First-principles data

Task: estimate the DFT-r2SCAN result for TiCr2H6 (Immm, No. 71).
Answer: bulk modulus B 94 GPa

Task: estimate the DFT-r2SCAN result for LuSnSbO6 (P312, No. 149).
Answer: E_f -2.33 eV atom⁻¹